HSE06 on a learned potential's paths run on chalcopyrite MgSiP2 (space group I-42d), Mg migration by the vacancy mechanism, charge: 2, path: the easiest finished: migration barrier = 0.46 eV
hybrid DFT (HSE06) run on ordered zinc-blende Si0.5Ge0.5, interstitial gallium (Ga_i) diffusion, +1 charge state finished: migration barrier (in all three dimensions) = 1.47 eV
hybrid DFT (HSE06) run on AlAs, interstitial indium (In_i) diffusion, +3 charge state finished: migration barrier (in all three dimensions) = 1.52 eV
DFT (r2SCAN) run on AlN, vacancy-assisted diffusion of substitutional zinc on aluminum sites, -4 charge state (remark: The guest and the vacancy have formal charges of one sign, so they may repel, and be kept together only by the definition; this method missed its lab check) finished: migration barrier (within the (0 0 1) plane) = 2.38 eV
DFT (r2SCAN) run on diamond-cubic C, vacancy-assisted diffusion of substitutional selenium on carbon sites, neutral (remark: r2SCAN's barrier changed by +0.40 eV from the smaller supercell to the larger, so it may not be converged in the cell's size; The program warned of excitonic_instability at the lowest form or on the highest hop, so an electronic state may not be the lowest; At the highest saddle the closed shell isn't the lowest electronic state) finished: migration barrier (in all three dimensions) = 8.86 eV
DFT (r2SCAN) run on Ge, interstitial titanium (Ti_i) diffusion, +1 charge state, unpaired electrons: 3 finished: migration barrier (in all three dimensions) = 1.24 eV
hybrid DFT (HSE06) run on ZnS (space group F-43m), H migration by the interstitial mechanism, zinc-blende, charge -1 finished: migration barrier (in all three dimensions) = 1.09 eV
DFT (r2SCAN) run on rhombohedral YOF, interstitial silicon (Si_i) diffusion, neutral (remark: In r2SCAN a form with the displaced host atom further from the guest, or the host further rearranged, lies up to 0.4 eV below the lowest compact form; In r2SCAN the search met a form with two or more host atoms on other elements' sites, 1.7 eV under the path's top) finished: migration barrier (within the (0 0 1) plane) = 1.10 eV, upper bound on the migration barrier (in all three dimensions) = 1.40 eV
DFT (r2SCAN) run on Nb, vacancy-assisted diffusion of substitutional copper on niobium sites finished: migration barrier (in all three dimensions) = 1.05 eV, top of the highest hop in which the guest moves = 1.05 eV, activation energy of diffusion = 3.53 eV, vacancy formation energy = 2.82 eV, solute-vacancy binding energy (positive if they attract) = 0.34 eV
DFT (r2SCAN) run on GaP, interstitial zirconium (Zr_i) diffusion, +1 charge state, unpaired electrons: 3 (remark: If the spin changes on the way, to 1 unpaired electrons, the barrier in r2SCAN could be as low as 1.49 eV; If the spin changes on the way, to 1 unpaired electrons, the barrier in HSE06 could be as low as 1.59 eV) finished: migration barrier (in all three dimensions) = 2.33 eV
hybrid DFT (HSE06) run on In2O3, H migration by the interstitial mechanism, bixbyite, charge +1 (remark: this method missed its lab check) finished: migration barrier (in all three dimensions) = 0.82 eV
r2SCAN on a learned potential's paths run on ZrCrP (space group Pnma), vacancy-mediated chromium self-diffusion, path: the easiest finished: migration barrier = 1.86 eV
hybrid DFT (HSE06) run on zinc-blende BN, interstitial palladium (Pd_i) diffusion, +2 charge state, unpaired electrons: 2 (remark: If the spin changes on the way, to 0 unpaired electrons, the barrier in r2SCAN could be as low as 2.29 eV; In HSE06 the form with 0 unpaired electrons is 0.10 eV lower, and its own barrier is 2.36 eV; this method missed its lab check) finished: migration barrier (in all three dimensions) = 2.41 eV
DFT (r2SCAN) run on ZnSe, interstitial fluorine (F_i) diffusion, -1 charge state finished: migration barrier (in all three dimensions) = 1.29 eV
DFT (r2SCAN) run on rutile GeO2, interstitial sodium (Na_i) diffusion, +1 charge state finished: migration barrier (along [0 0 1]) = 0.23 eV, upper bound on the migration barrier (in all three dimensions) = 3.11 eV
RPA+ on HSE06's orbitals run on polar orthorhombic HfO2, vacancy-assisted diffusion of substitutional aluminum on hafnium sites, -5 charge state (remark: The guest and the vacancy have formal charges of one sign, so they may repel, and be kept together only by the definition; this method missed its lab check) finished: migration barrier (along [0 0 1]) = 2.48 eV